Calculated properties

- palladium monotelluride (PdTe) in R-3m: rVV10 DOS within ~0.2 eV of E_F 0.555 states/eV per atom, average Fermi velocity 7.140 10⁵ m/s
- Al4PtIr3 in P4/mmm: DFT (PBEsol) DOS within ~0.2 eV of E_F 0.193 states/eV per atom, Voigt–Reuss–Hill shear modulus 100.5 GPa, VRH Young's modulus 263.3 GPa, elastic constant C11 413.5 GPa, elastic constant C12 115.7 GPa, elastic constant C13 193.0 GPa
- InPdPt in C2/m: DFT (PBEsol) DOS within ~0.2 eV of E_F 0.329 states/eV per atom, Voigt–Reuss–Hill shear modulus 57.09 GPa, VRH Young's modulus 154.8 GPa, ν (Hill average) 0.356, longitudinal sound velocity v_l (polycrystalline) 4.243 km s⁻¹, transverse wave speed c_T in a polycrystalline solid 2.009 km s⁻¹
- Sn5Mg in P-62m, +2.25% uniaxial strain along [0001]: DFT (r2SCAN) DOS within ~0.2 eV of E_F 0.482 states/eV per atom, axial stress under uniaxial loading (tensile positive) 1.420 GPa
- L12 InAg3, +0.5% uniaxial strain along [111]: hybrid DFT (HSE06) DOS within ~0.2 eV of E_F 0.245 states/eV per atom, average Fermi velocity 14.22 10⁵ m/s
- In2NAs in P3m1, -1.5% biaxial strain in the (10-10) plane: TM DOS within ~0.2 eV of E_F 0.161 states/eV per atom, average Fermi velocity 3.700 10⁵ m/s
- CuMgSe2 in Cm: DFT (r2SCAN) DOS within ~0.2 eV of E_F 0.594 states/eV per atom
- Au4Mn in I4/m: LDA (VWN) DOS within ~0.2 eV of E_F 0.328 states/eV per atom, spin polarization around the Fermi energy -7.36 %, largest atomic spin magnetic moment 3.969 Bohr magnetons [observed: ordered moment 4.15 μB (for Mn, ordered alloy)]
- SnNi6Ta in P4/mmm: WC DOS within ~0.2 eV of E_F 0.563 states/eV per atom
- niobium diphosphide (NbP2) in P6/mmm: DFT-LDA DOS within ~0.2 eV of E_F 0.645 states/eV per atom, average Fermi velocity 6.609 10⁵ m/s
- LiSr2Si in Amm2, on the lattice of Sr2CuSi: rev-vdW-DF2 DOS within ~0.2 eV of E_F 0.675 states/eV per atom, average Fermi velocity 2.693 10⁵ m/s
- RuScMg in P-62m: DFT (PBEsol) (remark: doubtful) DOS within ~0.2 eV of E_F 0.526 states/eV per atom
- IrRu in Pmma: DFT (PBEsol) DOS within ~0.2 eV of E_F 0.892 states/eV per atom, average Fermi velocity 5.143 10⁵ m/s, direction-averaged Drude plasma frequency 8.222 eV, ρ_0λ averaged over transport directions 4.915 10⁻¹⁶ Ω m²
- Ta3Cr in P4/mmm, -1% biaxial strain in the (100) plane: hybrid DFT (HSE06) DOS within ~0.2 eV of E_F 0.863 states/eV per atom, average Fermi velocity 5.118 10⁵ m/s, strain energy 2.880 meV per atom, average in-plane normal stress (+ tensile, − compressive) -2.944 GPa
- WAl in P4/nmm: DFT (PBEsol) DOS within ~0.2 eV of E_F 0.476 states/eV per atom, average Fermi velocity 4.552 10⁵ m/s, direction-averaged Drude plasma frequency 4.499 eV, intraband plasma energy for polarisation parallel to the basal plane 5.043 eV, Drude plasma frequency for light polarized along c 3.140 eV, ρ_0λ averaged over transport directions 13.56 10⁻¹⁶ Ω m²
- RuMoWV in F-43m: DFT (r2SCAN) DOS within ~0.2 eV of E_F 0.903 states/eV per atom, average Fermi velocity 3.497 10⁵ m/s, Voigt–Reuss–Hill shear modulus 121.2 GPa, VRH Young's modulus 318.1 GPa, elastic constant C11 457.0 GPa, elastic constant C12 194.0 GPa
- Rh4TiTa3 in I4/mmm: r2SCAN+rVV10 DOS within ~0.2 eV of E_F 0.846 states/eV per atom
- ordered Sr0.5Ca0.5N2 in C2, +1% uniaxial strain along [010]: DFT (PBEsol) DOS within ~0.2 eV of E_F 0.430 states/eV per atom, strain energy 0.299 meV per atom, axial stress under uniaxial loading (tensile positive) 0.604 GPa
- Ti2NbZrN4 in Pmm2, on the lattice of ZrNbW2N4: DFT (r2SCAN) DOS within ~0.2 eV of E_F 0.506 states/eV per atom
- W2PtCoP4 in P-3m1, on the lattice of CoNiW2P4: r2SCAN+rVV10 DOS within ~0.2 eV of E_F 0.266 states/eV per atom
- CoFeMn2Ba2P4 in C222, at 6 GPa: DFT (PBEsol) DOS within ~0.2 eV of E_F 0.646 states/eV per atom
- In5GaCa in P4/mmm: rSCAN DOS within ~0.2 eV of E_F 0.374 states/eV per atom
- YAuAl2 in Cmcm: hybrid DFT (HSE06) DOS within ~0.2 eV of E_F 0.251 states/eV per atom
- PdV2 in Fd-3m: HSE12+SOC DOS within ~0.2 eV of E_F 0.589 states/eV per atom
- SrZn5 in P6/mmm: optB86b-vdW DOS within ~0.2 eV of E_F 0.406 states/eV per atom
- PtZnCa2N in P4/mmm: hybrid DFT (HSE06) DOS within ~0.2 eV of E_F 0.363 states/eV per atom, Voigt–Reuss–Hill shear modulus 40.77 GPa, VRH Young's modulus 103.6 GPa, elastic constant C11 132.4 GPa, elastic constant C12 30.85 GPa, elastic constant C13 50.14 GPa
- In3Ru2Sc3 in P-62m: hybrid DFT (HSE06) DOS within ~0.2 eV of E_F 0.582 states/eV per atom
- Ga3AlN2Sb2 in Cmm2: DFT-LDA DOS within ~0.2 eV of E_F 0.296 states/eV per atom
- PtMg2Si in P63/mmc, on the lattice of Mg2PtAl: HISS DOS within ~0.2 eV of E_F 0.158 states/eV per atom
- PdScSi in P-62m: hybrid DFT (HSE06) DOS within ~0.2 eV of E_F 0.433 states/eV per atom
- CoCu5 in P4/mmm: TASK DOS within ~0.2 eV of E_F 0.403 states/eV per atom, spin polarization around the Fermi energy -41.16 %, largest atomic spin magnetic moment 2.003 Bohr magnetons
- SnCu2Ni in P4/mmm: DFT (PBEsol) DOS within ~0.2 eV of E_F 0.436 states/eV per atom, average Fermi velocity 7.196 10⁵ m/s, Voigt–Reuss–Hill shear modulus 54.08 GPa, VRH Young's modulus 145.0 GPa, elastic constant C11 199.4 GPa, elastic constant C12 142.6 GPa